Computed values

## gaseous HfCl3
ωB97X-D3(BJ) results
μ: 0.00 D

## isolated neutral Al–Ta diatomic system, lowest electronic state found, positive when Ta carries the partial positive charge
scalar-relativistic r2SCAN results
dipole moment μ at an interatomic distance of 0.6 Å: 2.65 D
dipole moment μ at an interatomic distance of 0.7 Å: 3.54 D
dipole moment μ at an interatomic distance of 0.8 Å: 3.31 D
dipole moment μ at an interatomic distance of 0.9 Å: 2.28 D
dipole moment μ at an interatomic distance of 1 Å: 2.15 D
dipole moment μ at an interatomic distance of 1.1 Å: 1.95 D